Simulation summary

B incorporated on the P sublattice in InAl3P4 [P-43m, no. 215] (an ordered alloy) was studied in DD-RSH-CAM, where its distance from the B atom to its nearest neighbour, P (charge +4) equals 2.04 Å, its displacement of the B atom from the lattice site (charge +4) equals 2.04 Å, its distance from the B atom to its nearest neighbour, Al (charge +1) equals 2.32 Å, its displacement of the B atom from the lattice site (charge +1) equals 0.06 Å, its distance from the B atom to its nearest neighbour, Al (charge 0) equals 2.18 Å and its displacement of the B atom from the lattice site (charge 0) equals 0.08 Å.